Simulation summary

BiSb [R3m], temperature: 300 by Boltzmann equation in the hybrid HSE06+D3 (remark: without scattering by electrons, k-mesh untested) => average lattice thermal conductivity at 300 K from the Boltzmann transport equation (HSE06) 7.32 W/mK, κ_L along the lowest-κ direction at 300 K (HSE06, BTE) 6.176 W/mK, ratio of κ_L along the most conductive direction to that along the least conductive at 300 K (Boltzmann transport, HSE06) 1.28
CaGaGe [P63/mmc], (10-13) surface by r2SCAN => specific surface energy 0.78 J/m^2
YMo2SbO9(010) [#15] by r2SCAN+rVV10 => specific surface energy 0.56 J/m^2
K2Al2Sb2O7 [#164] by r2SCAN0 => high-frequency dielectric constant 2.84, lowest optical phonon frequency at Γ 50 cm-1, maximum phonon frequency ω_max at Γ (with NAC) 1046 cm-1
MgIn2Te4 [I-4] by HSE06 => theoretical min. direct gap 2.01 eV
Y2W2O7 [#12] by r2SCAN+U => modulus of rigidity 96 GPa, Young's modulus E 246 GPa
Mg2CdZn2S5 [#119] by r2SCAN => mean atomic volume 21.8 Å³ per atom
K3SbS3 [#198] by Boltzmann equation in the hybrid HSE06 => average phonon broadening relative to mode frequency at 300 K from the BTE with the HSE06 hybrid functional 10.23 %
In2SnTe [#122] by r2SCAN+rVV10 => bulk elastic modulus 39 GPa
Zn5Se4S [#160] by HSE06 => net magnetic moment μ 0.00 μ_B/atom
Al2VO5 [#63] by r2SCAN+U => calculated density 3.82 g cm⁻³, energy above the lowest-energy combination of other phases 41 meV atom⁻¹
BaRh2B2 [#139] by phonons alone in r2SCAN, at 300 K => electron mean free path λ (300 K) 12.5 nm, phonon contribution to the electrical resistivity at 300 K 24.94 μΩ-cm
Zr5S2 [C2/c] by r2SCAN => modulus of rigidity 47 GPa, Young's modulus E 124 GPa
cubic spinel CdIn2O4(100) by r2SCAN (remark: may be polar) => specific surface energy 1.47 J/m^2
AgCuZnSiTe4 [#82] by r2SCAN => r2SCAN electronic dielectric constant 10.80
Lu2Co3Al [#166] by r2SCAN => calculated density 9.75 g cm⁻³, energy above the lowest-energy combination of other phases 15 meV atom⁻¹, cohesion energy 4.71 eV/atom, N(E_F) 0.67 per eV per atom
Li4Ni3Mn5O16 [P2/m] by r2SCAN+U => calculated density 4.51 g cm⁻³, energy above the lowest-energy combination of other phases 15 meV atom⁻¹, N(E_F) 0.03 per eV per atom
Sr4Cu2O7 [#14] by r2SCAN => theoretical E_gap 1.09 eV
ScGa3N4 [Cm] by r2SCAN => heat of formation -0.89 eV/atom
Sr7W4O19 [#12] by r2SCAN+rVV10 => net magnetic moment μ 0.00 μ_B/atom
BaSr2Y6O12 [#174] by r2SCAN => net magnetic moment μ 0.00 μ_B/atom
ScGaO3 [R-3] by r2SCAN => bulk elastic modulus 209 GPa
Ba3Zn4 [#71] by r2SCAN => net magnetic moment μ 0.00 μ_B/atom
ScAsTe [#62] by r2SCAN with spin-orbit coupling => E_inv (r2SCAN, negative for inverted bands) 0.35 eV